[r2SCAN] alpha-GaN, nearest-neighbor B(Ga)–Sc(Ga) pair, most stable geometry for each charge state (remark: not checked against measurements): defect relaxation volume for q = 0 = -7.6 Å³, dE_f/dε for biaxial strain in the (001) plane, tension positive, q = 0 = 121 meV/%, dE_f/dε for uniaxial stress ∥ [100] (ε > 0 in tension, q = 0, min. over orientations) = 36 meV/%, dE_f/dε for uniaxial stress ∥ [100] (ε > 0 in tension, q = 0, max. over orientations) = 51 meV/%